Computed values

one In atom adsorbed on a freestanding 1H-MoS₂ monolayer bearing one upper-surface V_S, at 4% biaxial tension, where it lands from above, in a periodic sheet of 80 atoms | r2SCAN+rVV10 | highest occupied level relative to vacuum on the atom side -5.70 eV | energy of the lowest unoccupied state referenced to the atom-side vacuum level -4.92 eV
one Bi atom on free-standing monolayer h-BN with a four-atom hole (one B and its three neighbours), where it lands, in a periodic sheet of 68 atoms | r2SCAN+rVV10 | highest occupied level relative to vacuum on the atom side -4.69 eV | energy of the lowest unoccupied state referenced to the atom-side vacuum level -3.31 eV